| compound | space group | theory | calculated least direct gap [eV] |
|---|---|---|---|
| sodium molybdenum telluride NaMoTe2 | R-3m | r2SCAN meta-GGA | 1.12 |